First-principles data

reaction Ir(CH2CHCHCH2)(Cp)* → Ir(CH2CHCHCH2)* + (Cp)* on Ir(111) precovered with 5.6 NH per nm², in-plane cell area 1.61 nm²
functional: optB88-vdW//rev-vdW-DF2
remark: the same calculation in rev-vdW-DF2 missed its lab check on clean surfaces' barriers; the layer has a lower arrangement that the search missed; counts from the reactant's rearranged layer; the top may be too high, as its layer is in a higher form than the reactant's; the search may have missed a lower arrangement of the layer; DFT didn't follow the whole path; it binds differently on the clean surface; the clean surface's value is doubtful
energy of the transition state less that on the clean surface, both relative to the gas: 1.48 eV

H<sub>2</sub>(ads) → 2 H(ads) on Si-terminated TaSi<sub>2</sub>(10-12), Cl precoverage 9.2 nm⁻², in-plane cell area 1.53 nm²
functional: optB88-vdW//rev-vdW-DF2
remark: the same calculation in rev-vdW-DF2 missed its lab check on clean surfaces' barriers; the layer has a lower arrangement that the search missed; the surface itself rearranges; counts from the reactant's rearranged layer; the top may be too high, as its layer is in a higher form than the reactant's; may include a further rebuilding of the surface; the layer is metastable; getting through the layer probably has a higher barrier; the clean surface's value is doubtful; it binds differently on the clean surface
energy of the transition state less that on the clean surface, both relative to the gas: -0.04 eV

breakdown of SiH(CH<sub>3</sub>)<sub>3</sub>* into SiH(CH<sub>3</sub>)<sub>2</sub>* and CH<sub>3</sub>* on an Mo(110) surface carrying a preadsorbed F layer of 10.7 atoms per nm², in-plane cell area 1.12 nm²
functional: RPBE//rev-vdW-DF2
remark: the layer has a lower arrangement that the search missed; the layer rearranges into a higher form than its reference, and a lower one may exist; only an estimate, as no saddle converged; the clean surface's value is doubtful
energy of the transition state less that on the clean surface, both relative to the gas: 0.13 eV

SiH(CH<sub>3</sub>)<sub>3</sub>* → Si(CH<sub>3</sub>)<sub>3</sub>* + H* step on ruthenium(0001) carrying 3.1 preadsorbed N,N'-dimethylacetamidinate (Me-amd) ligands per nm², 1.59 nm² cell, Me-amd: N,N'-dimethylacetamidinate
functional: RPBE//rev-vdW-DF2
remark: the barrier may be too high, as the path starts above the reactants' lowest state; the clean surface's cell may differ in width; the clean surface's value is doubtful
energy of the transition state less that on the clean surface, both relative to the gas: 2.79 eV

adsorbed Si<sub>3</sub>H<sub>8</sub> reacting with adsorbed F to give adsorbed SiH<sub>3</sub>SiH<sub>2</sub>SiH<sub>2</sub> plus adsorbed HF on the Si-terminated (10-12) surface of NbSi<sub>2</sub> precovered with 16.3 F per nm², in-plane cell area 1.53 nm²
functional: rev-vdW-DF2
remark: this method missed its lab check on clean surfaces' barriers; the layer has a lower arrangement that the search missed; the surface itself rearranges; the layer rearranges into a lower form than its reference; may include a further rebuilding of the surface; it binds differently on the clean surface; the clean surface's value is doubtful
energy of the transition state less that on the clean surface, both relative to the gas: 1.68 eV

reaction TiCpCl3* → TiCl3* + (Cp)* on Si-terminated C54-TiSi2(111) precovered with 17.6 Ti per nm², in-plane cell area 1.36 nm²
functional: rev-vdW-DF2
remark: this method missed its lab check on clean surfaces' barriers; DFT didn't follow the whole path; it binds differently on the clean surface
energy of the transition state less that on the clean surface, both relative to the gas: -4.20 eV

reaction Ru(Me-amd)2(CO)2* → Ru(Me-amd)2(CO)* + CO* on Al-terminated RuAl(100) precovered with 1.9 CH3CH(CH2)CH3 per nm², 1.61 nm² cell, Me-amd: N,N'-dimethylacetamidinate
functional: r²SCAN+rVV10//rev-vdW-DF2
remark: the same calculation in rev-vdW-DF2 missed its lab check on clean surfaces' barriers; the saddle has no imaginary mode on a rigid slab; DFT didn't follow the whole path; it binds differently on the clean surface
energy of the transition state less that on the clean surface, both relative to the gas: -0.81 eV

reaction SiH<sub>3</sub>Cl* → SiH<sub>2</sub>Cl* + H* on Ru/Si-terminated CsCl-type RuSi(110) with 2.1 trimethylenemethane (tmm) per nm² preadsorbed, 0.97 nm² cell, tmm: trimethylenemethane
functional: r²SCAN+rVV10//rev-vdW-DF2
remark: the same calculation in rev-vdW-DF2 missed its lab check on clean surfaces' barriers; the clean surface's value is doubtful
energy of the transition state less that on the clean surface, both relative to the gas: -0.07 eV

dissociation of adsorbed HCHO into adsorbed CH<sub>2</sub> and O on Rh(111) with 1.9 preadsorbed Cp ligands per nm², in-plane cell area 1.57 nm²
functional: optB88-vdW//rev-vdW-DF2
remark: the same calculation in rev-vdW-DF2 missed its lab check on clean surfaces' barriers; the clean surface's cell may differ in width
energy of the transition state less that on the clean surface, both relative to the gas: -0.03 eV

Si<sub>3</sub>H<sub>8</sub>* → SiH<sub>3</sub>SiH<sub>2</sub>SiH<sub>2</sub>* + H* over Si-terminated NiSi<sub>2</sub>(111) in the presence of 7.8 CO per nm², in-plane cell area 1.15 nm²
functional: RPBE//rev-vdW-DF2
remark: the layer has a lower arrangement that the search missed; the surface itself rearranges; counts from the reactant's rearranged layer; the top may be too high, as its layer is in a higher form than the reactant's; the layer is metastable; it binds differently on the clean surface
energy of the transition state less that on the clean surface, both relative to the gas: 0.47 eV

SiH<sub>2</sub>I<sub>2</sub>* → SiH<sub>2</sub>I* + I* on CoSi(100) (Co/Si-terminated) with 3.2 nm⁻² of preadsorbed N,N'-dimethylacetamidinate, 1.56 nm² cell, Me-amd: N,N'-dimethylacetamidinate
functional: optB88-vdW//rev-vdW-DF2
remark: the same calculation in rev-vdW-DF2 missed its lab check on clean surfaces' barriers; the layer has a lower arrangement that the search missed; the saddle has no imaginary mode on a rigid slab; the saddle is mainly another motion than the bond's breaking; it binds differently on the clean surface; the clean surface's cell may differ in width
energy of the transition state less that on the clean surface, both relative to the gas: 2.03 eV

reaction TiCpCl3* + H* → TiCl3* + CpH* on Al-terminated γ-TiAl(110) precovered with 6.6 H per nm², in-plane cell area 1.37 nm²
functional: RPBE//rev-vdW-DF2
remark: the layer rearranges into a lower form than its reference; the clean surface's value is doubtful; it binds differently on the clean surface
energy of the transition state less that on the clean surface, both relative to the gas: -0.15 eV

the reaction Ni(CH2CHCH2)2* → Ni(CH2CHCH2)(CH2CHCH)* + H* on Al/Ni-terminated NiAl(110) precovered with 5.3 C2H5 per nm², 0.94 nm² cell
functional: r²SCAN+rVV10//rev-vdW-DF2
remark: the same calculation in rev-vdW-DF2 missed its lab check on clean surfaces' barriers; the layer has a lower arrangement that the search missed; the layer rearranges into a higher form than its reference, and a lower one may exist; it binds differently on the clean surface
energy of the transition state less that on the clean surface, both relative to the gas: 1.39 eV

the reaction CH2CO* → CH2* + CO* on Si-terminated MnP-type RhSi(011) (axes b < a < c) precovered with 15.2 Si per nm², 1.58 nm² cell
functional: rev-vdW-DF2
remark: this method missed its lab check on clean surfaces' barriers; the clean surface was searched harder than the layer
energy of the transition state less that on the clean surface, both relative to the gas: 0.70 eV

the reaction SiH3N(CH3)2* → N(CH3)2* + SiH3* on Si-terminated tetragonal WSi2(112) precovered with 9.6 CO per nm², 1.24 nm² cell
functional: r²SCAN+rVV10//rev-vdW-DF2
remark: the same calculation in rev-vdW-DF2 missed its lab check on clean surfaces' barriers; the layer has a lower arrangement that the search missed; the surface itself rearranges; counts from the reactant's rearranged layer; the top may be too high, as its layer is in a higher form than the reactant's; the search may have missed a lower arrangement of the layer; may include a further rebuilding of the surface; the layer is metastable; it binds differently on the clean surface
energy of the transition state less that on the clean surface, both relative to the gas: 1.56 eV

SiH<sub>3</sub>N(CH<sub>3</sub>)<sub>2</sub>* → N(CH<sub>3</sub>)<sub>2</sub>* + SiH<sub>3</sub>* on O-precovered, Si-terminated Mo<sub>3</sub>Si(110) (16.3 O/nm²), in-plane cell area 1.35 nm²
functional: r²SCAN+rVV10//rev-vdW-DF2
remark: the same calculation in rev-vdW-DF2 missed its lab check on clean surfaces' barriers; the barrier may be too high, as the path starts above the reactants' lowest state; the surface itself rearranges; counts from the reactant's rearranged layer; the top may be too high, as its layer is in a higher form than the reactant's; the search may have missed a lower arrangement of the layer; may include a further rebuilding of the surface; it binds differently on the clean surface
energy of the transition state less that on the clean surface, both relative to the gas: 0.87 eV

HCl(ads) → Cl(ads) + H(ads) on Al/Rh-terminated RhAl(110) with a preadsorbed Cl coverage of 6.9 nm⁻², in-plane cell area 1.01 nm²
functional: RPBE//rev-vdW-DF2
remark: the clean surface's value is doubtful
energy of the transition state less that on the clean surface, both relative to the gas: 0.31 eV